cubic RuO2 [Pa-3] by HSE06 → density of states N(E) averaged over approximately EF ± 0.4 eV 0.286 states/eV per atom
AgCo4MnTe2Se6 [R3m] by PBEsol → density of states N(E) averaged over approximately EF ± 0.4 eV 0.417 states/eV per atom, DOS spin polarization near EF 9.51 %, maximum local spin moment 3.551 μB, enthalpy of mixing ΔH_mix from the F-43m end members AgCo4MnSe8 and AgCo4MnTe8 10.16 meV per atom
rhombohedral Ba3SbO6 [R-3] by PBEsol → density of states N(E) averaged over approximately EF ± 0.4 eV 0.803 states/eV per atom
orthorhombic PdAl3 [Pnma], Sn substituting for Al (9-fold site), on 1 of 24 sublattice sites by r²SCAN+SOC → density of states N(E) averaged over approximately EF ± 0.4 eV 0.244 states/eV per atom
tetragonal CaRh2Ge2 [I4/mmm] by r2SCAN → density of states N(E) averaged over approximately EF ± 0.4 eV 0.330 states/eV per atom
trigonal Hf2Ni3CuAl2 [P3m1], neutral antisite Al on the Ni sublattice (next to 3 Al, 4 Hf and 4 Ni), supercell size: 32 atoms by HLE17 → density of states N(E) averaged over approximately EF ± 0.4 eV 0.615 states/eV per atom
rhombohedral BaPdAg2In4 [R-3m], Fe substituting for Pd, on 1 of 4 sublattice sites by PBEsol → density of states N(E) averaged over approximately EF ± 0.4 eV 0.426 states/eV per atom, DOS spin polarization near EF -3.04 %, maximum local spin moment 2.253 μB
monoclinic PtNiSb4 [P2/m], neutral missing Ni atom, supercell size: 24 atoms by MS-B86bl → density of states N(E) averaged over approximately EF ± 0.4 eV 0.416 states/eV per atom
rhombohedral Ag2TcI6 [R-3], Sb substituting for Tc, on 1 of 4 sublattice sites by r²SCAN+rVV10 → density of states N(E) averaged over approximately EF ± 0.4 eV 0.797 states/eV per atom
orthorhombic TaNb3W5 [Imm2] by r²SCAN-L → density of states N(E) averaged over approximately EF ± 0.4 eV 0.667 states/eV per atom
rhombohedral LaAuGa2 [R-3m], Si substituting for Ga, on 1 of 16 sublattice sites by r2SCAN → density of states N(E) averaged over approximately EF ± 0.4 eV 0.420 states/eV per atom
HfTiMo2N2 [Pm], neutral B interstitial, 24-atom cell by PBEsol → density of states N(E) averaged over approximately EF ± 0.4 eV 0.466 states/eV per atom
tetragonal Zr2InAl [I4/mmm], Si substituting for Al, on 1 of 8 sublattice sites by PBEsol → density of states N(E) averaged over approximately EF ± 0.4 eV 0.668 states/eV per atom
tetragonal Au5AgSb [P4/mmm], neutral missing Sb atom, supercell size: 28 atoms by r2SCAN → density of states N(E) averaged over approximately EF ± 0.4 eV 0.346 states/eV per atom
cubic Ba2ScSnO6 [Fm-3m], neutral missing Ba atom, supercell size: 30 atoms by PBEsol → density of states N(E) averaged over approximately EF ± 0.4 eV 0.855 states/eV per atom
trigonal Hf8C3N3S2 [P-3m1], neutral missing Hf atom (next to 6 N), supercell size: 48 atoms by r2SCAN → density of states N(E) averaged over approximately EF ± 0.4 eV 0.241 states/eV per atom
orthorhombic Fe2Co3Ir7 [Cmmm] by r2SCAN → density of states N(E) averaged over approximately EF ± 0.4 eV 1.008 states/eV per atom, DOS spin polarization near EF -8.47 %, isotropic shear modulus μ (Hill approximation) 127.2 GPa, aggregate Young's modulus Y (VRH) 329.2 GPa, maximum local spin moment 3.162 μB, enthalpy of mixing ΔH_mix from the Cmmm end members Fe5Ir7 and Co5Ir7 -19.75 meV per atom
orthorhombic Sr2Ni4MgZn5 [Cmmm] by BLYP → density of states N(E) averaged over approximately EF ± 0.4 eV 0.537 states/eV per atom, enthalpy of mixing ΔH_mix from the P6/mmm end members SrNi2Zn3 and SrNi2Mg3 -6.357 meV per atom
monoclinic HfTiSe3Te [P21/m], neutral Se interstitial, supercell size: 24 atoms by r²SCAN+D3(BJ) → density of states N(E) averaged over approximately EF ± 0.4 eV 0.287 states/eV per atom
triclinic Ti4Ir3 [P-1], neutral missing Ir atom (site 3 of 3), supercell size: 28 atoms by HSE06 → density of states N(E) averaged over approximately EF ± 0.4 eV 0.508 states/eV per atom
PdNiGe [P4/nmm], Cr substituting for Ge, 1 in 8 by LDA → density of states N(E) averaged over approximately EF ± 0.4 eV 0.424 states/eV per atom, DOS spin polarization near EF 48.02 %, total magnetization of the cell 3.351 μB, maximum local spin moment 2.906 μB
corundum-type V2O3 [R-3c], H substituting for O, 16.7% H substitution by rSCAN (remark: doubtful: the average over energy may be far from the value at the Fermi level itself, and can even change the other way) → density of states N(E) averaged over approximately EF ± 0.4 eV 0.372 states/eV per atom
orthorhombic Ru5Pt3 [Cmm2], neutral antisite Pt on the Ru sublattice (next to 6 Pt and 6 Ru), supercell size: 32 atoms by PBEsol → density of states N(E) averaged over approximately EF ± 0.4 eV 1.222 states/eV per atom
tetragonal PdGa4Al [I4/mcm], neutral antisite Ga on the Pd sublattice, supercell size: 24 atoms by mBEEF (remark: doubtful) → density of states N(E) averaged over approximately EF ± 0.4 eV 0.287 states/eV per atom
rock-salt HfN [Fm-3m] by WC → density of states N(E) averaged over approximately EF ± 0.4 eV 0.303 states/eV per atom
hexagonal Sc2InSe [P63/mmc], Cd substituting for In, on 1 of 8 sublattice sites by r²SCAN+rVV10 → density of states N(E) averaged over approximately EF ± 0.4 eV 0.568 states/eV per atom
TaSn2S3Se3 [P3m1] by r²SCAN+rVV10 → density of states N(E) averaged over approximately EF ± 0.4 eV 0.240 states/eV per atom
cubic Y6Pt13Ga4 [Im-3m] by HSE06 → density of states N(E) averaged over approximately EF ± 0.4 eV 0.282 states/eV per atom
orthorhombic Hf3TaC2N2 [Cmmm], neutral missing Ta atom, supercell size: 32 atoms by LDA → density of states N(E) averaged over approximately EF ± 0.4 eV 0.206 states/eV per atom
LaScGa2 [Fm-3m], neutral Sc-on-La antisite, 32-atom cell by r²SCAN+D3(BJ)+SOC → density of states N(E) averaged over approximately EF ± 0.4 eV 0.566 states/eV per atom
cubic Fe3Ge [Pm-3n], neutral missing Fe atom, supercell size: 32 atoms by r2SCAN → density of states N(E) averaged over approximately EF ± 0.4 eV 0.511 states/eV per atom, DOS spin polarization near EF -40.14 %, total magnetization of the cell 61.83 μB, maximum local spin moment 2.963 μB
Ti4NbMo3C4 [R3m], neutral Nb-on-Mo antisite, 24-atom cell by r²SCAN+SOC → density of states N(E) averaged over approximately EF ± 0.4 eV 0.734 states/eV per atom